First-principles data

Within HSE06 with spin–orbit coupling, electron transport in C8H7CuO2S (Pc, monoclinic) is found to have a Seebeck coefficient at 600 K (doping 1e+18 per cm³) of -614 μV/K, a Seebeck coefficient at 600 K (doping 1e+19 per cm³) of -416 μV/K, a Seebeck coefficient at 600 K (doping 1e+20 per cm³) of -228 μV/K and a Seebeck coefficient at 600 K (doping 1e+21 per cm³) of -88 μV/K.
Within r²SCAN with spin–orbit coupling, electrons in CuAuTeSe3 (P21/m) (remark: The undoped crystal's own electrons and holes change the coefficient by 10 μV/K or more up to 10¹⁹ per cm³ at 300 K, up to 10²⁰ at 600 K and up to 10²⁰ at 900 K, and the second set's often at heavier doping and lower temperature too. Those values hang on the gap, and on giving electrons and holes the same relaxation time. r2SCAN usually makes a gap too narrow. HSE06 gives these bands a gap of 0.37 eV) is found to have a Seebeck coefficient at 600 K (doping 1e+21 per cm³) of -53 μV/K.
Electron transport in D024 ZrPt3 was studied in r²SCAN with spin–orbit coupling (remark: The undoped crystal's own electrons and holes change the coefficient by 10 μV/K or more up to 10²¹ per cm³ at 300 K, up to 10²¹ at 600 K and up to 10²¹ at 900 K, and the second set's often at heavier doping and lower temperature too. Those values, of which some even have their sign reversed, hang on the overlap, and on giving electrons and holes the same relaxation time), where its Seebeck coefficient at 600 K (doping 1e+18 per cm³) equals -5 μV/K and its Seebeck coefficient at 600 K (doping 1e+19 per cm³) equals -5 μV/K.
Electron transport in O12 S3 Y2 (R-3c, rhombohedral) was studied in HSE06 with spin–orbit coupling (remark: The electrons are so heavy that they may hop rather than move in bands, which the calculation assumes), where its Seebeck coefficient at 600 K (doping 1e+18 per cm³) equals -787 μV/K, its Seebeck coefficient at 600 K (doping 1e+19 per cm³) equals -589 μV/K, its Seebeck coefficient at 600 K (doping 1e+20 per cm³) equals -392 μV/K and its Seebeck coefficient at 600 K (doping 1e+21 per cm³) equals -207 μV/K.
Within r²SCAN with spin–orbit coupling, electron transport in Cu1 Sb1 Sr1 (P63/mmc, hexagonal) (remark: The undoped crystal's own electrons and holes change the coefficient by 10 μV/K or more up to 10²⁰ per cm³ at 300 K, up to 10²⁰ at 600 K and up to 10²¹ at 900 K, and the second set's often at heavier doping and lower temperature too. Those values, of which some even have their sign reversed, hang on the overlap, and on giving electrons and holes the same relaxation time. r2SCAN can close a real gap. HSE06 gives these bands a gap of 0.23 eV) is found to have a Seebeck coefficient at 600 K (doping 1e+19 per cm³) of -8 μV/K.
Within r²SCAN with spin–orbit coupling, electron transport in sulphotsumoite (Bi3Te2S) (remark: The undoped crystal's own electrons and holes change the coefficient by 10 μV/K or more up to 10²⁰ per cm³ at 300 K, up to 10²⁰ at 600 K and up to 10²¹ at 900 K, and the second set's often at heavier doping and lower temperature too. Those values, of which some even have their sign reversed, hang on the gap, and on giving electrons and holes the same relaxation time. r2SCAN usually makes a gap too narrow. HSE06 gives these bands a gap of 0.04 eV) is found to have a Seebeck coefficient at 600 K (doping 1e+19 per cm³) of 17 μV/K.
Electrons in CaAl12O19 (P63/mmc) was studied in HSE06 with spin–orbit coupling, where its Seebeck coefficient at 600 K (doping 1e+18 per cm³) equals -473 μV/K, its Seebeck coefficient at 600 K (doping 1e+19 per cm³) equals -279 μV/K and its Seebeck coefficient at 600 K (doping 1e+20 per cm³) equals -109 μV/K.
Hole carriers in Al1 Ba2 Bi1 O6 (Fm-3m, cubic) was studied in HSE06 with spin–orbit coupling, where its Seebeck coefficient at 600 K (doping 1e+18 per cm³) equals 799 μV/K, its Seebeck coefficient at 600 K (doping 1e+19 per cm³) equals 601 μV/K, its Seebeck coefficient at 600 K (doping 1e+20 per cm³) equals 403 μV/K and its Seebeck coefficient at 600 K (doping 1e+21 per cm³) equals 208 μV/K.
Within HSE06 with spin–orbit coupling, electron transport in Bi4 Sn1 Te7 (P-3m1, trigonal) is found to have a Seebeck coefficient at 600 K (doping 1e+18 per cm³) of 11 μV/K and a Seebeck coefficient at 600 K (doping 1e+19 per cm³) of -28 μV/K.
Within HSE06 with spin–orbit coupling, hole carriers in β-GaS (P63/mmc, hexagonal) is found to have a Seebeck coefficient at 600 K (doping 1e+21 per cm³) of 57 μV/K.
Within r²SCAN with spin–orbit coupling, holes in Mg2Rh5BeB2 (P4/mbm) (remark: The undoped crystal's own electrons and holes change the coefficient by 10 μV/K or more up to 10²¹ per cm³ at 300 K, up to 10²¹ at 600 K and up to 10²¹ at 900 K, and the second set's often at heavier doping and lower temperature too. Those values hang on the overlap, and on giving electrons and holes the same relaxation time. r2SCAN can close a real gap) is found to have a Seebeck coefficient at 600 K (doping 1e+21 per cm³) of 4 μV/K.
Hole carriers in S2 Sn1 (R-3m, rhombohedral) was studied in HSE06 with spin–orbit coupling, where its Seebeck coefficient at 600 K (doping 1e+18 per cm³) equals 796 μV/K, its Seebeck coefficient at 600 K (doping 1e+19 per cm³) equals 598 μV/K, its Seebeck coefficient at 600 K (doping 1e+20 per cm³) equals 400 μV/K and its Seebeck coefficient at 600 K (doping 1e+21 per cm³) equals 207 μV/K.